gaseous CrH2, name: chromium dihydride by r2SCAN-D4//ωB97X-D3(BJ) (remark: not checked against measurements) => first vertical ionization energy 8.81 eV, adiabatic IP (cation undergoes rearrangement) 6.70 eV, vertical electron affinity (VEA) 0.63 eV, adiabatic electron affinity Eea 1.27 eV, vertical detachment energy of the anion 1.98 eV
the 180° domain wall on (11-20) in wurtzite Al0.500Sc0.250Ga0.250N, the armchair inversion boundary, one random arrangement of 240 sites by r2SCAN+rVV10 => monodomain lattice parameter a 3.230 Å, c-axis length of the single-domain crystal 5.094 Å
MgPd5P in P4/mmm by RPBE + Boltzmann transport (remark: the same calculation in r2SCAN missed its lab check) => electrical resistivity due to phonon scattering at 295 K, current along a 14.0 micro-ohm cm, electrical resistivity due to phonon scattering at 295 K, current along c 9.85 micro-ohm cm, ρph,avg at 295 K (average over directions) 12.3 micro-ohm cm
α-cristobalite SiO2(101) with single silanols (one OH per surface Si) at 4.9 per nm², reaction O-SiMe3* + AlMe2(OiPr) → O-AlMe(OiPr)* + SiMe4 (inhibitor's displacement; following O-H* + SiMe3(NMe2) → O-SiMe3* + HNMe2; the grafted Si is bonded to one O of the surface), cell cross-section 1.63 nm² parallel to the surface by r2SCAN+rVV10 (remark: not checked against measurements; a higher saddle may lie on the way) => activation energy from the adsorbed state 1.94 eV, ΔETS with reactants at infinite separation as reference 0.32 eV, activation energy of the reverse reaction starting from the adsorbed products 2.09 eV
asymmetric 46.8° grain boundary (1 -12 8)/(14 -3 2) (Σ19) in bcc Mo by LAK + Landauer transport (remark: the same calculation in r2SCAN missed its lab check) => resistance-area product 1.00 fΩ m², mean electron reflection probability for incidence from the (1 -12 8) grain 53.0 %, mean electron reflection probability for incidence from the (14 -3 2) grain 54.8 %, Landauer conductance per unit area 0.5385 ×10¹⁵ S/m²
O-site N dopant in amorphous InGaZnO (In/Ga/Zn = 3/1/2), original local environment of the O site: 1 Ga at 1.88 Å, 1 Zn at 1.98 Å, 2 In at 2.11 and 2.27 Å by HISS (remark: a learned potential made the glass; not checked against measurements, and a related check on crystals missed; a single hole may be bound too weakly; one site in one model; may include the glass's own relaxation; a lower form of another sort isn't counted) => defect correlation energy U_eff -0.96 eV
H-terminated Si0.5Ge0.5(001)-(2×1), pseudomorphically strained to Si (−2.0%), reaction H* + H* → H2(g) (recombinative desorption) at neighbouring atoms of two dimers in one row (Si-H and Ge-H), cell cross-section 2.36 nm² parallel to the surface by HSE06-D3(BJ)//r2SCAN+rVV10 (remark: not checked against measurements; one random arrangement of the alloy) => ΔE to the non-interacting products (reaction energy) 2.11 eV, ΔE(ads. products), pre-desorption reaction energy 2.02 eV, product desorption energy 0.09 eV
ZnO in P63mc, wurtzite structure, in shear on (0001) along [2-1-10], other stresses relaxed by r2SCAN => strain energy at 1.4% shear strain 0.3 meV per atom, strain energy at 3.5% shear strain 1.8 meV per atom, strain energy at 7% shear strain 6.9 meV per atom, strain energy at 10.5% shear strain 15.3 meV per atom, strain energy at 14% shear strain 26.7 meV per atom, strain energy at 17.5% shear strain 40.9 meV per atom
zinc blende GaN with Y on 4.17% of the cation sites, stress-free, one quasi-random Ga46Y2N48 cell by LDA (remark: not checked against measurements) => total energy difference with respect to the wurtzite phase 17.0 meV per formula unit
4H-CSi, substitutional cobalt on the silicon site, polytype 4H, Si h-site, defect charge -2, spin 2S = 3, no carrier-phonon scattering, N_def = 1×10²⁰ cm⁻³, orientational average by r2SCAN + T-matrix and Boltzmann transport (remark: this method missed its lab check on dopants that give free carriers; the defect's scattering is probably a little low; leaves out scattering by the defect's spin or reorientation) => relative lowering of the 300 K lattice thermal conductivity 51 %, thermal resistivity increment ΔW (300 K) 2.4 m K/kW
gaseous IrH2⁺, cation of: iridium dihydride by ωB97M-V//ωB97X-D3(BJ) => lowest-energy spin multiplicity 3
freestanding 2H-phase MoS2 monolayer with one S atom replaced by Mo under 4% in-plane biaxial tension by rev-vdW-DF2 (remark: not checked against measurements) => ΔEf(D⁰) with bcc Mo and α-S reservoirs 5.07 eV, formation energy of the neutral defect under Mo-rich conditions 3.80 eV, formation energy of the neutral defect under S-rich conditions 7.61 eV
IrCl2* on Si-terminated IrSi(011) (setting with b < a < c) by rev-vdW-DF2 => minimum adsorbate–surface Ir–Si distance 2.40 Å, shortest Ir(adsorbate)–Ir(surface) bond length 2.65 Å, minimum adsorbate–surface Cl–Si distance 2.25 Å, longest iridium-chlorine bond length in the adsorbate 2.52 Å
zinc-blende GaAs in F-43m, Zn on Ga's site, charge -1, no free-carrier scattering, 1e20 defects/cm³ by HSE06 (partly with r2SCAN force constants) + T-matrix and Boltzmann transport (remark: the same calculation in r2SCAN missed its lab check on dopants that give free carriers; the change in the bonds probably reaches beyond the atoms calculated) => κL (300 K, defect mass perturbation only) 46.1 W m⁻¹ K⁻¹
amorphous In-Ga oxide (In:Ga = 1:2), defect-free, quenched sample 1 by LAK ΔSCF on r2SCAN geometries (remark: such values missed their lab check; a learned potential made the glass) => mean O 1s − In 3d core-level binding energy difference minus that of crystalline In2O3 0.12 eV, change in the average O 1s − Ga 2p binding energy difference relative to crystalline β-Ga2O3 -0.28 eV
acid dissociation [YF3(H2O)4] ⇌ [YF3(OH)(H2O)2]⁻ + H2O + H⁺ in aqueous solution by r2SCAN-D4/SMD//B3LYP-D4 with no outer waters and a literature proton hydration energy (remark: the same calculation in ωB97M-V/SMD missed its lab check; the method's mean absolute error on like measurements is 4.0 log units) => ionisation constant pKa at 25 °C 12.0
GaEt3 adsorbed on bare NiSi(010), in the setting Pnma, whose b is the shortest axis, coverage 0.89 per nm², reacted: split into GaC2H5 (on Ni) and 2 × C2H5 (on Si), 2 Ga-C bonds opened by r2SCAN+rVV10 (remark: not checked against measurements; the thin slab distorts; the surface is metastable, as it has a lower form; other products may be lower) => adsorption energy of the reacted state relative to the gas-phase molecule (negative if exothermic) -3.49 eV
Si(100)-(2×1)-H with singly H-terminated dimer atoms, reaction Si-H* + MoOCl4 → Si-MoOCl3* + HCl (ligand exchange on a hydrogen-ended surface), cell cross-section 1.18 nm² parallel to the surface by transition-state theory on r2SCAN+rVV10 (remark: not checked against measurements; a higher saddle may lie on the way; the path was followed in a higher electronic state) => log rate (base 10, s⁻¹ per free site) with the gas at 1 Torr as the initial state, at 100 °C -3.8, log rate (base 10, s⁻¹ per free site) with the gas at 1 Torr as the initial state, at 200 °C -2.8, log rate (base 10, s⁻¹ per free site) with the gas at 1 Torr as the initial state, at 300 °C -2.2, log rate (base 10, s⁻¹ per free site) with the gas at 1 Torr as the initial state, at 400 °C -1.7
a-In–Ga–Zn–O with cation ratio In:Ga:Zn = 4:1:1, O atom (bonded to 2 In and 1 Ga; 3.47 Å from the defect) at an O vacancy (charge 0; the missing O was bonded to 2 In and 1 Ga; nearest metals In at 1.6 Å, In at 1.8 Å, Ga at 2.8 Å, In at 3.2 Å and In at 3.9 Å) by LAK on r2SCAN geometries (remark: such values missed their lab check; a learned potential made the glass; includes a lasting rearrangement of the glass) => oxygen-17 quadrupolar coupling C_Q 4.47 MHz
CuAl2 in I4/mcm, Ar migration by the interstitial mechanism by RPBE on rescaled r2SCAN geometries (remark: not checked against measurements; the small cell strains the interstitial, raising its energy; the small cell strains the saddle, raising its energy) => classical energy barrier to three-dimensional migration (no ZPE) 1.56 eV, Em for 3D diffusion (incl. r2SCAN ZPE) 1.55 eV
InGaZnO4 in the amorphous phase, In atom (bonded to 6 O; 2.96 Å from the defect) at an O vacancy holding two H (charge +2; as one H on metal and a hydroxyl; the missing O was bonded to 2 In, 1 Ga and 1 Zn; nearest metals In at 2.0 Å, Zn at 2.1 Å, Ga at 2.3 Å, In at 2.8 Å and Zn at 3.2 Å) by LAK on r2SCAN geometries (remark: such values missed their lab check, which had only other elements; a learned potential made the glass) => nuclear quadrupole interaction constant C_Q(¹¹⁵In) -141 MHz
monoclinic O2Zr in P2_1/c, monoclinic, substitutional copper on the zirconium site, charge +2, spin 3/2, about C1 symmetry, nucleus: O with 3 Zr at 2.19 to 2.27 Å, 6.23 Å from the atom with the most spin by HSE06 (remark: a lower, rearranged state exists; the ground state is unsure) => ¹⁷O hyperfine coupling (Axx + Ayy + Azz)/3 -15.3 MHz, anisotropic ¹⁷O hyperfine coupling constant b (A∥ = a + 2b) -40.6 MHz, oxygen-17 quadrupole coupling constant (QCC) -14.3 MHz, electric field gradient asymmetry parameter 0.14, Voronoi spin population of the atom 0.817 electrons, site-projected net spin of s character (PAW sphere) 0.012 electrons
the reaction SiF2CH3* → CH3* + SiF2* on Si-terminated hexagonal MoSi2(10-11) by RPBE//rev-vdW-DF2 (remark: not checked against measurements) => reaction energy with each species adsorbed separately -0.17 eV
layer of Br adatoms on the (100) surface of HfN with mixed Hf-N termination, 1.03 nm² of surface per periodic cell by RPBE//rev-vdW-DF2 (remark: not checked against measurements; the program warned about an electronic state) => mean formation energy per adsorbate at 1.0 per nm², against Br2(g) -2.81 eV, mean formation energy per adsorbate at 1.9 per nm², against Br2(g) -2.74 eV, mean formation energy per adsorbate at 3.9 per nm², against Br2(g) -2.58 eV, mean formation energy per adsorbate at 4.9 per nm², against Br2(g) -2.53 eV, mean formation energy per adsorbate at 5.8 per nm², against Br2(g) -2.34 eV, mean formation energy per adsorbate at 7.8 per nm², against Br2(g) -2.16 eV